DFT results

crystal  case  method  remark  electron affinity (E_vac − bulk E_C), higher-E_vac face [eV]  electron affinity χ of the lower-E_vac face, referenced to the bulk conduction band minimum [eV]
freestanding (110)-oriented tetragonal HfO₂ (P42/nmc) thin film with a thickness of 8 cation layers  pristine surface, indexed using lattice parameters 3.6, 3.6 and 5.2 Å  r2SCAN+rVV10  not checked against measurements; it may have no barrier to the lower form; only metastable; the k-mesh can miss a band edge  3.03  2.96